| Formula | Space group | System | Functional | Remark | Result |
|---|---|---|---|---|---|
| tetragonal V$_2$Al | I4/mmm | - | MACE-MPA-0 (machine-learned potential) | - | cell volume per atom 14.1 Å3/atom |
| tetragonal LaMg$_6$In$_2$ | P4/mmm | using the SrMg$_6$In$_2$ cell parameters | DFT (PBEsol) | - | density of states N(E) averaged over approximately E$_F$ ± 0.2 eV 0.465 states/eV per atom |
| monoclinic Li$_2$CdSiSe$_2$Te$_2$ | C2 | - | DFT (PBEsol) | - | low-frequency dielectric constant 9.6 |
| ZrCuAl | P63/mmc | - | DFT (PBEsol) | - | bulk modulus B$_0$ 126 GPa |
| TiWGeSi3 | P4mm | - | DFT (PBEsol) | - | density of states N(E) averaged over approximately E$_F$ ± 0.2 eV 0.334 states/eV per atom; VRH shear modulus G 135.9 GPa; E$_{VRH}$ 325.1 GPa; elastic constant C$_{11}$ 273.7 GPa; elastic constant C$_{12}$ 155.8 GPa; elastic constant C$_{13}$ 93.24 GPa |
| tetragonal TaZn$_2$Sb | I$\bar{4}$m2 | - | DFT (PBEsol) | - | bulk modulus B$_0$ 132 GPa |
| Mg3GeO | Pm-3m | - | MACE-MPA-0 (machine-learned potential) | without LO-TO splitting | highest-frequency Γ mode without LO–TO splitting 399 cm^-1 |
| cubic In$_3$Ga | Pm$\bar{3}$m | - | DFT (PBEsol) | - | ΔE$_f$ 0.04 eV/atom |